Computed values

Q: What does r2SCAN+rVV10 give for FeSb8(BF4)7F36 (space group Pm, #6) (remark: the magnetic order is undecided)?
A: The net magnetization is 0.06 μB per atom.